{"formula": "orthorhombic SrAu4Si", "sg": "Cmcm", "xc": "DFT (r2SCAN)", "mean imaginary part of the interband dielectric function from 800 to 2500 nm": 53}
{"formula": "orthorhombic Zr3Rh4Ge4", "sg": "Immm", "xc": "DFT (r2SCAN)", "mean imaginary part of the interband dielectric function from 800 to 2500 nm": 26}